formula & system & method & mean length of the Si-Si bonds anchoring it to the surface, before the kick [Å] & Si-Cl bond length within the group before the kick [Å] & Q$_{Bader}$(group) before recoil [e] \\
\hline
Si(100)-(2×1), with one OH and one H on each dimer, and every OH on the same side of the row, then modified (OH replaced by Cl: 0.8 per nm²) & recoil ejection of SiCl from the surface, kick along the outward normal to the group SiCl as a whole, which has 3 Si-Si bonds to the surface and whose Si lies 2.10 Å below the highest atom, 1.18 nm² cell at 0 K & r²SCAN & 2.38 & 2.09 & -0.13 \\